First-principles data

According to r2SCAN+rVV10, Nb<sub>16</sub>CsSi<sub>4</sub>Te<sub>16</sub> (space group I4/m, No. 87) has a shear elastic modulus of 14 GPa and a modulus of elasticity of 36 GPa. According to r2SCAN+rVV10, cadmium aluminum tin arsenide (Cd<sub>3</sub>Al<sub>2</sub>Sn<sub>3</sub>As<sub>8</sub>) (space group I-43m, No. 217) has a shear elastic modulus of 26 GPa and a modulus of elasticity of 69 GPa.